| crystal | symmetry | method | result |
|---|---|---|---|
| potassium hexachloromanganate(IV) | Fm-3m, No. 225 | PBEsol+DMFT | largest lasting moment of a d shell in the paramagnet 3.239 μB; largest instantaneous moment of a d shell 3.450 μB |
| Zn3Ta | P63/mmc, No. 194 | vdW-DF3-opt1 | calculated band gap 0.00 eV |